Simulation summary

[r²SCAN-D4/SMD//B3LYP-D4 with no outer waters] [WO2(OH)2(H2O)2](aq) + C3H6O3 ⇌ [WO(C3H4O3)(OH)2(H2O)](aq) + 2 H2O, ligand, in any protonation state: L-lactate (remark: not checked against measurements, and ωB97M-V/SMD's mean absolute error on binding constants is 8.1 log units): log10 equilibrium constant (25 °C) = 5.2
[LC-ωPBE-D3(BJ)/SMD//B3LYP-D4 with no outer waters and a literature proton hydration energy] the aqueous equilibrium [TiCl3(OH)(H2O)2] + Cl⁻ + H⁺ ⇌ [TiCl4(H2O)2] + H2O (remark: not checked against measurements, and ωB97M-V/SMD's mean absolute error on binding constants is 8.1 log units): log10 equilibrium constant (25 °C) = 1.0
[ωB97M-V/C-PCM//B3LYP-D4 with no outer waters] the aqueous equilibrium [SbF2(OH)2]⁻ + HF ⇌ [SbF3(OH)]⁻ + H2O (remark: not checked against measurements, and ωB97M-V/SMD's mean absolute error on binding constants is 8.1 log units): log10 equilibrium constant (25 °C) = 7.1
[DLPNO-CCSD(T)/CBS//B3LYP-D4 plus ωB97M-V/SMD solvation with no outer waters] the aqueous equilibrium [MoO3(H3SiO4)]⁻ + H4SiO4 ⇌ [MoO2(H3SiO4)2(OH)]⁻, ligand, in any protonation state: silicate (remark: not checked against measurements, and ωB97M-V/SMD's mean absolute error on binding constants is 8.1 log units): log10 equilibrium constant (25 °C) = -7.2
[PBE0-D3(BJ)/SMD//B3LYP-D4 with 12 explicit outer waters] aqueous-phase ligand exchange between [WO(O2)2(H2O)2] and H2O2 yielding [WO(HO2)(H2O2)(O2)(OH)] + H2O, ligand, in any protonation state: peroxide (remark: not checked against measurements, and ωB97M-V/SMD's mean absolute error on binding constants is 1.8 log units): log10 equilibrium constant (25 °C) = -4.5
[ωB97M-V/SMD//B3LYP-D4 with 12 explicit outer waters plus a DLPNO-CCSD(T) correction found without them] aqueous-phase ligand exchange between [Zr(OH)4(H2O)2] and H3PO4 yielding [Zr(HPO4)(OH)2(H2O)3] + H2O, ligand, in any protonation state: phosphate (remark: not checked against measurements, and ωB97M-V/SMD's mean absolute error on binding constants is 1.8 log units): log10 equilibrium constant (25 °C) = 10.4
[PBE0-D3(BJ)/SMD//B3LYP-D4 with 12 explicit outer waters] ligand-exchange equilibrium [TaO(OH)4(H2O)]⁻ + H3PO4 ⇌ [Ta(HPO4)(OH)4(H2O)]⁻ + H2O in water, ligand, in any protonation state: phosphate (remark: not checked against measurements, and ωB97M-V/SMD's mean absolute error on binding constants is 1.8 log units): log10 equilibrium constant (25 °C) = 6.1
[PBE0-D3(BJ)/SMD//B3LYP-D4 with 12 explicit outer waters] ligand-exchange equilibrium [B(OH)4]⁻ + HF ⇌ [BF(OH)3]⁻ + H2O in water (remark: not checked against measurements, and ωB97M-V/SMD's mean absolute error on binding constants is 1.8 log units): log10 equilibrium constant (25 °C) = 4.8
[r²SCAN-D4/SMD//B3LYP-D4 with 12 explicit outer waters] aqueous-phase ligand exchange between [TaF3(OH)2(H2O)] and HF yielding [TaF4(OH)(H2O)] + H2O (remark: not checked against measurements, and ωB97M-V/SMD's mean absolute error on binding constants is 1.8 log units): log10 equilibrium constant (25 °C) = 4.2
[ωB97M-V/SMD//B3LYP-D4 with 12 explicit outer waters plus a DLPNO-CCSD(T) correction found without them] the aqueous equilibrium [Ge(OH)4] + Cl⁻ + H⁺ ⇌ [GeCl(OH)3] + H2O (remark: not checked against measurements, and ωB97M-V/SMD's mean absolute error on binding constants is 1.8 log units): log10 equilibrium constant (25 °C) = -1.7
[ωB97M-V/C-PCM//B3LYP-D4 with no outer waters and a literature proton hydration energy] aqueous equilibrium [MoO3Cl]⁻ + Cl⁻ + H2O + H⁺ ⇌ [MoO2Cl2(OH)(H2O)]⁻ (remark: not checked against measurements, and ωB97M-V/SMD's mean absolute error on binding constants is 8.1 log units): log10 equilibrium constant (25 °C) = -0.5
[ωB97M-V/SMD//B3LYP-D4 with 12 explicit outer waters plus a DLPNO-CCSD(T) correction found without them] [Zr(OH)4(H2O)2](aq) + C2H6O2 ⇌ [Zr(C2H5O2)(OH)3(H2O)](aq) + 2 H2O, ligand, in any protonation state: ethylene glycol (remark: not checked against measurements, and ωB97M-V/SMD's mean absolute error on binding constants is 1.8 log units): log10 equilibrium constant (25 °C) = 2.1